{"compound": "amorphous InGaZnO4 of low density (5.24 g/cm³)", "system": "Zn atom (bonded to 5 O; 3.93 Å from the defect) at an O vacancy holding one H (charge +1; as H on metal; the missing O was bonded to 2 In, 1 Ga and 1 Zn; nearest metals Ga at 1.8 Å, Zn at 2.0 Å, In at 2.5 Å, In at 3.1 Å and In at 3.7 Å)", "method": "LAK on r2SCAN geometries", "remark": "such values missed their lab check; a learned potential made the glass", "quadrupole coupling C_Q of ⁶⁷Zn [MHz]": 5.9}